Computed values

With B3LYP-D4/C-PCM, we obtain for the SiH<sub>2</sub>(SiH<sub>3</sub>)-H + HO<sub>2</sub>⁻ reaction (aqueous Si-H oxidation, cluster model of Si) (3 further explicit waters, etchant at 1 mol/L, multistep oxidation) (remark: this method missed its lab check) a Gibbs energy rise at 25 °C (between the two points that set ωB97M-V's barrier) of 82.1 kJ/mol.

With B3LYP-D4/C-PCM, we obtain for the oxidation of the Ge–Ge bond in the Ge model cluster GeH(GeH<sub>3</sub>)F-GeH<sub>3</sub> by aqueous H<sub>2</sub>O<sub>2</sub> (3 further explicit waters, etchant at 1 mol/L, multistep oxidation) (remark: this method missed its lab check; ωB97M-V's barriers for Ge and SiGe are far above those from measured etch rates) a Gibbs energy rise at 25 °C (between the two points that set ωB97M-V's barrier) of 117.8 kJ/mol.

With B3LYP-D4/C-PCM, we obtain for the aqueous cleavage of the Si-N bond of Si(OH)2-NH in the ring Si(OH)2NH(SiH2NH)3 (a cluster model of silicon nitride) by water (helped by H3PO4) (3 further explicit waters, etchant at 1 mol/L, associative path) (remark: this method missed its lab check; ωB97M-V's Si-N barriers are far below those from measured etch rates) a Gibbs energy rise at 25 °C (between the two points that set ωB97M-V's barrier) of 47.6 kJ/mol.

With B3LYP-D4/C-PCM, we obtain for the rupture of the Ge–O linkage of Ge(OH)<sub>3</sub>-OH by HF acting together with H<sub>3</sub>O⁺ in water (3 further explicit waters, etchant at 1 mol/L, its parts already together, associative path) (remark: this method missed its lab check) a Gibbs energy rise at 25 °C (between the two points that set ωB97M-V's barrier) of 32.9 kJ/mol.

Calculations on the reaction in which H<sub>3</sub>PO<sub>4</sub> cleaves the Zr–N bond of Zr(OH)<sub>3</sub>-NH<sub>2</sub>, a model fragment of an oxidised zirconium nitride surface, in an aqueous medium (3 further explicit waters, etchant at 1 mol/L, a path on which the metal first binds the new group) with B3LYP-D4/C-PCM (remark: this method missed its lab check; the metal has fewer neighbors than in many solids, so may react far more easily than its film; the metal may hold too few waters; ωB97M-V's barriers on metals are below measured ones) yield a Gibbs energy rise at 25 °C (between the two points that set ωB97M-V's barrier) of 44.9 kJ/mol.

With B3LYP-D4/C-PCM, we obtain for Si–N bond cleavage in Si(CH<sub>2</sub>SiH<sub>3</sub>)(OH)<sub>2</sub>-NHSiH<sub>3</sub> (a cluster model of SiCN) by OH⁻ in aqueous solution (3 further explicit waters, etchant at 1 mol/L, associative path) (remark: this method missed its lab check; ωB97M-V's Si-N barriers are far below those from measured etch rates) a Gibbs energy rise at 25 °C (between the two points that set ωB97M-V's barrier) of 90.1 kJ/mol.

With B3LYP-D4/C-PCM, we obtain for the aqueous etch step in which H2O, aided by ethylenediamine (en), breaks the Si-O bond of the SiO<sub>2</sub> model cluster Si(OSiH<sub>3</sub>)F<sub>2</sub>-OSiH<sub>3</sub> (3 further explicit waters, etchant at 1 mol/L, associative path) (remark: this method missed its lab check) a Gibbs energy rise at 25 °C (between the two points that set ωB97M-V's barrier) of 38.7 kJ/mol.

With B3LYP-D4/C-PCM, we obtain for Al–O cleavage of [Al(OH)<sub>3</sub>-OSi(OH)<sub>3</sub>]⁻(aq) by HF<sub>2</sub>⁻(aq) (Al silicate cluster model) (3 further explicit waters, etchant at 1 mol/L, a path on which the metal first binds the new group) (remark: this method missed its lab check; continuum solvation is poor at so high a charge; the metal has fewer neighbors than in many solids, so may react far more easily than its film; the metal may hold too few waters; ωB97M-V's barriers on metals are below measured ones; forms with a further bridge, which can be much lower, were left out) a Gibbs energy rise at 25 °C (between the two points that set ωB97M-V's barrier) of 48.0 kJ/mol.